{"formula": "isolated Ti adatom on clean β-Mo2N(001)", "xc": "r²SCAN+rVV10", "remark": "this method missed its lab check on barriers; the slab's magnetism may be an artefact", "activation energy for adatom hopping along the easiest direction [eV]": 0.663}
{"formula": "monoclinic ScAl7N8", "sg": "Cm", "case": "Br_N defect, ordered alloy, Wyckoff position 2a, coordinated by 4 Al at an average distance of 1.94 Å", "xc": "r²SCAN", "number of unpaired spins in charge state +2": 0.0, "number of unpaired spins in charge state +1": 1}